First-principles data

Formula & Case & Functional & Remark & Result \\
\hline
a-In-Zn-O (cation ratio In:Zn = 5:1) & In atom (bonded to 6 O; to 5 O without the defect; 2.77 Å from the defect) at interstitial H (charge -1; as a hydroxyl; nearest metals In at 2.5 Å, In at 2.6 Å, In at 2.6 Å, In at 2.8 Å and In at 2.9 Å) & r2SCAN & such values missed their lab check, which had only other elements; a learned potential made the glass; it may ionize in a larger cell; metals trap two of the electrons, and in HSE06 such forms are almost never as stable as charge +1; the sign means little, as η is near 1 & ¹¹⁵In quadrupolar coupling constant C_Q 337 MHz; quadrupole asymmetry parameter η 0.98 \\
a-In-Zn-O (cation ratio In:Zn = 2:1) & In atom (bonded to 5 O at 2.07 to 2.23 Å) (the lower in coupling of 2 such), pristine, quenched model 5 & r2SCAN with semicore states & such values missed their lab check, which had only other elements; a learned potential made the glass & ¹¹⁵In quadrupolar coupling constant C_Q -289 MHz \\
amorphous indium gallium zinc oxide with an atomic ratio of In:Ga:Zn = 3:1:1 & In atom (bonded to 5 O; 3.37 Å from the defect) at an O vacancy with one H 3.9 Å away (charge -1; as H on metal; the missing O was bonded to 2 In and 1 Zn; the metals nearest to the vacant site are Ga at 1.1 Å, Zn at 1.8 Å, Zn at 2.0 Å, In at 3.3 Å and Zn at 3.4 Å) & HSE06 on r2SCAN geometries & such values missed their lab check, which had only other elements; a learned potential made the glass; it may ionize in a larger cell; metals trap two of the electrons, and in HSE06 such forms are almost never as stable as charge +1 & ¹¹⁵In quadrupolar coupling constant C_Q 235 MHz \\
amorphous In-Ga-Zn oxide (In:Ga:Zn = 3:2:1) & In atom (bonded to 4 O; to 5 O without the defect; 2.33 Å from the defect) at an O vacancy holding one H (charge +1; as H on metal; the missing O was bonded to 1 In, 1 Ga and 1 Zn; nearest metals Ga at 1.8 Å, Zn at 1.9 Å, In at 2.3 Å, Ga at 3.2 Å and Ga at 3.5 Å) & r2SCAN & such values missed their lab check, which had only other elements; a learned potential made the glass & ¹¹⁵In quadrupolar coupling constant C_Q -209 MHz; quadrupole asymmetry parameter η 0.49 \\